| compound | system | method | remark | result |
|---|---|---|---|---|
| cyclo[CH2CH2CH2CHCH] adsorbed on Al-terminated γ-TiAl(110) | - | rev-vdW-DF2 | - | maximum C-C bond length within the adsorbate 1.55 Å |
| Si(CH3)(OC(CH3)(CHC(CH3)(O)))* on Mo(110) | - | rev-vdW-DF2 | - | maximum C-C bond length within the adsorbate 1.51 Å |
| Ir(EtCp)(cod) adsorbed on Ir(111) precovered with 5.6 NH per nm² | 1.61 nm² cell, cod: 1,5-cyclooctadiene | rev-vdW-DF2 | the layer has a lower arrangement that the search missed; the search may have missed a lower arrangement of the layer | maximum C-C bond length within the adsorbate 1.54 Å; largest Ir-C bond length inside the adsorbate 2.29 Å |
| Ti(N(CH3)2)2Cp(NH) adsorbed on N/Ti-terminated TiN(100) | - | rev-vdW-DF2 | some starts fell apart, so it may be short-lived | maximum C-C bond length within the adsorbate 1.45 Å |